Sn$_{2}$Ge$_{3}$ in C2/m, #12
functional: SOGGA
remark: doubtful: it includes the strain energy of another functional's geometry
formation energy: 0.04 eV/atom

BaScZn4 in Pmmm
functional: SOGGA11
formation energy: -0.19 eV/atom

Sn$_{2}$Ge$_{2}$Se$_{3}$Te in Pm, #6
functional: r²SCAN+rVV10
formation energy: -0.26 eV/atom

Ti$_{2}$CN$_{4}$ in P$\bar{3}$m1, #164
functional: DFT (PBEsol)
formation energy: -0.97 eV/atom

K2TlCl3 in Immm
functional: DFT (PBEsol)
formation energy: -1.66 eV/atom

SnHgZn$_{3}$S$_{3}$Te$_{2}$ in Cm, #8
functional: DFT (r2SCAN)
formation energy: -0.49 eV/atom

Ti$_{2}$Ir$_{2}$RhPt$_{3}$ in Fmmm, #69
functional: DFT (r2SCAN)
formation energy: -0.85 eV/atom

ZrPdAuSn in F$\bar{4}$3m, #216
functional: MS2
remark: doubtful: it includes the strain energy of another functional's geometry
formation energy: -0.63 eV/atom

TlPbTeCl in R3m, #160
functional: rSCAN
formation energy: -0.78 eV/atom

Li2H6SO3 in Amm2
functional: r²SCAN+D3(BJ)
formation energy: -1.17 eV/atom

Co$_{4}$Ni in I4/m, #87
functional: TM
remark: doubtful: it includes the strain energy of another functional's geometry
formation energy: 0.01 eV/atom

YPdAs in P$\bar{6}$m2, #187
functional: RPA@r²SCAN
formation energy: -1.26 eV/atom

CaNiAuSi2 in I-4m2
functional: PET-OMat-S (machine-learned potential)
formation energy: -0.53 eV/atom

CdHgSTe in Pmm2
functional: hybrid DFT (HSE06)
formation energy: -0.47 eV/atom

Ni$_{2}$CuIn in Fm$\bar{3}$m, #225
functional: DFT (LDA)
formation energy: -0.09 eV/atom

elpasolite Cs$_{2}$NaLuBr$_{6}$ in Fm$\bar{3}$m, #225
functional: N12
formation energy: -1.76 eV/atom

YZn$_{2}$Si$_{2}$ in C2/m, #12
functional: DFT (PBEsol)
formation energy: -0.40 eV/atom

YTl$_{2}$BiSe$_{3}$S in Pm, #6
functional: SevenNet-0 (machine-learned potential)
formation energy: -0.94 eV/atom

Cu4Zn2Si2Se7S in Pm
functional: optB88-vdW
remark: doubtful: it includes the strain energy of another functional's geometry
formation energy: -0.42 eV/atom

CuAg in P-6m2
functional: PET-OMAD-S (machine-learned potential)
formation energy: 0.13 eV/atom

In3AlAs2P2 in P3m1
functional: r²SCAN+D4
remark: doubtful: it includes the strain energy of another functional's geometry
formation energy: -0.41 eV/atom

SrThBr$_{6}$ in C2/m, #12
functional: rVV10
formation energy: -2.15 eV/atom

ZrTe$_{3}$ in P2$_{1}$/m, #11
functional: HSE06+D3(BJ)
formation energy: -0.87 eV/atom

W$_{2}$Ti$_{2}$CuAl$_{3}$ in P4mm, #99
functional: PET-MAD-S 1.6 (machine-learned potential)
formation energy: -0.04 eV/atom